Calculated properties

Compound	Space group	Case	Method	Result
Mn₈Sn₂B₃	Pmmn	recoil-free γ-ray resonance absorption by tin-119	DFT (r2SCAN)	Sn IS vs. CaSnO₃ or SnO₂ 1.70 mm/s; quadrupole splitting ΔE_Q of Sn -1.27 mm/s; V_zz(Sn) 15.0 ×10²¹ V/m²; Sn quadrupolar asymmetry parameter η_Q 0.37
Sr₂Ca₃Si₇	P6̄2m	-	DFT (r2SCAN)	maximum ρλ over the transport axes 154 ×10⁻¹⁶ Ω m²
tantalum(V) bromide	C2/m	-	r2SCAN+rVV10	effective mass of electrons 6.50 m_0
BaY(BO₃)₂	R3̄	-	hybrid DFT (HSE06)	computed energy gap 0.00 eV
FeRu₃O₆	Cmmm	-	r2SCAN+U	mean Bader basin volume V_Bader of Fe 10.6 Å3; mean Bader basin volume V_Bader of Ru 12.2 Å3; mean Bader basin volume V_Bader of O 10.6 Å3
Li2ReCl6	Pnnm	-	DFT (r2SCAN)	electron m* (∥ c) 7.2 m_0; effective electron mass in the b direction 16 m_0; m_e* along a 19 m_0
Sc₄As₃Te	Cmmm	-	DFT (r2SCAN)	ε_2^inter(0.5 eV) 2.5; ε_2^inter(0.75 eV) 2.1; ε_2^inter(1 eV) 4.3; ε_2^inter(1.25 eV) 8.1; ε_2^inter(1.5 eV) 9.2; ε_2^inter(2 eV) 9.5
Mg₂BiBr	Cmcm	-	r2SCAN+rVV10	energy above the convex hull 69 meV/atom; cohesive energy E_c 2.68 eV/atom; D_calc 4.43 g cm⁻³; formation energy with SOC -0.747 eV/atom
TlInSn₂Br₆	R3	-	r2SCAN+rVV10	electron effective mass in the ab plane 0.83 m_0; electron m* (∥ c) 0.94 m_0
Ca₂Pt₃In₅	Cmc2₁	-	DFT (r2SCAN)	mean Bader basin volume V_Bader of Ca 13.8 Å3; mean Bader basin volume V_Bader of Pt 27.9 Å3; mean Bader basin volume V_Bader of In 21.5 Å3
Nb₂IrAu	P4/mmm	-	DFT (r2SCAN)	nearest-neighbour Nb–Ir distance 2.78 angstrom; nearest-neighbour spacing d(Au–Au) 2.84 angstrom
C₈H₁₀CdK₂N₂	C2/c	-	r2SCAN+rVV10	c-axis hole mass m_h,c 1.4 m_0; m_h* normal to the bc plane 47 m_0
cobalt monotelluride	P6₃/mmc	-	DFT (r2SCAN)	elastic modulus c11 139 GPa; elastic modulus c12 47.2 GPa; elastic modulus c13 52.4 GPa; elastic modulus c33 150 GPa; elastic modulus c44 43.3 GPa
Ca₂MgCu₄	I4/mcm	-	DFT (r2SCAN)	intraband plasma frequency 4.48 eV; square root of the mean-square Fermi velocity 6.19 ×10⁵ m/s; resistivity–mean free path product (ρλ) 16.1 ×10⁻¹⁶ Ω m²; minimum unscreened plasma frequency 3.43 eV; highest plasma frequency ω_p in any direction 4.93 eV; electrical resistivity times electron mean free path (ρ·λ) for transport along the best axis 13.7 ×10⁻¹⁶ Ω m²
In₁₀RhS₁₀	Pbam	-	r2SCAN+rVV10	ΔE_f -0.64 eV/atom
Rb₄KCd₃F₁₂	Im3̄m	-	DFT (r2SCAN)	ΔE_f -2.62 eV/atom